| Compound | Space group | Theory | Remark | Net moment [μB per atom] |
|---|---|---|---|---|
| monoclinic V2W8Mo2O35 | C2, No. 5 | r2SCAN+rVV10 | - | 0.00 |
| CuAu3Al2 | Pmn21 | DFT (r2SCAN) | - | 0.00 |
| orthorhombic AgFeO2 (silver ferrite) | Pna21, No. 33 | DFT (r2SCAN) | - | 0.00 |
| monoclinic Cu2ZnSnTeSe3 | Cm, No. 8 | HSEsol | - | 0.00 |
| orthorhombic ordered In1.5Ga0.5O3 | Pnma, No. 62 | DFT (r2SCAN) | - | 0.00 |
| monoclinic LiTa5O13 | Pc, No. 7 | DFT (r2SCAN) | - | 0.00 |
| monoclinic Zn4TiGe2SiN8 | P21, No. 4 | DFT (r2SCAN) | - | 0.00 |
| Sr2Cd(PO4)2 | R-3m | DFT (r2SCAN) | - | 0.00 |
| tetragonal ScCoGe | P4/nmm, No. 129 | DFT (r2SCAN) | - | 0.00 |
| hexagonal Re3N | P63/mmc, No. 194 | DFT (r2SCAN) | - | 0.00 |
| orthorhombic Zn2InAsTe2 | Pmn21, No. 31 | r2SCAN+rVV10 | - | 0.00 |
| ceria (CeO2) | Fm-3m, No. 225 | DFT (r2SCAN) | - | 0.00 |
| hexagonal Ta3V2Si3B | P63/mcm, No. 193 | DFT (r2SCAN) | - | 0.00 |
| MnSiAs2O6 | P-1 | r2SCAN+U | - | 0.00 |
| PdPt5 | P4/mmm | DFT (r2SCAN) | the magnetic order is undecided | 0.23 |
| tetragonal Li2CeCl6 | P42/mnm, No. 136 | DFT (r2SCAN) | - | 0.00 |
| monoclinic LiSr2Mg2ScN4 | P21/c, No. 14 | DFT (r2SCAN) | - | 0.00 |
| monoclinic Li4CdGe2TeSe6 | Cc, No. 9 | DFT (r2SCAN) | - | 0.00 |
| trigonal Pt3Al2Si4 | P-3m1, No. 164 | DFT (r2SCAN) | - | 0.00 |
| orthorhombic SmAcO2I2 | Pmma, No. 51 | DFT (r2SCAN) | 4f moments left out | 0.00 |
| tetragonal Pb3Hf5Si8O32 | P-4m2, No. 115 | r2SCAN+rVV10 | - | 0.00 |
| tetragonal BaAg2O4 | I41/a, No. 88 | DFT (r2SCAN) | - | 0.00 |
| hexagonal Y3CoSi5 | P-62m, No. 189 | r2SCAN+rVV10 | the magnetic order is undecided | 0.00 |
| cubic Mg12Zn3TcTe16 | I-43m, No. 217 | r2SCAN+rVV10 | the magnetic order is undecided | 0.16 |
| hexagonal Ga6Te5Se | P-62m, No. 189 | r2SCAN+rVV10 | - | 0.00 |
| monoclinic CrNb2AsTe3 | P21/m, No. 11 | DFT (r2SCAN) | the magnetic order is undecided | 0.43 |
| rhombohedral Cs4NiAs2 | R-3m, No. 166 | DFT (r2SCAN) | - | 0.00 |
| monoclinic Mo2SiSe4S2 | Pc, No. 7 | DFT (r2SCAN) | - | 0.00 |
| In30SnMoO32 | P4mm | DFT (r2SCAN) | - | 0.00 |
| Al3BO6 | Pnma | hybrid DFT (HSE06) | - | 0.00 |
| rhombohedral RaBON | R-3c, No. 167 | r2SCAN+D4 | - | 0.00 |
| tetragonal KAl2PSe2 | P-4m2, No. 115 | DFT (r2SCAN) | - | 0.00 |